{"compound": "Sc₂GeSe(10-14) surface", "space_group": "R-3m, #166", "method": "DFT (r2SCAN)", "E_ad (intact H₂, r2SCAN) [eV]": -0.18}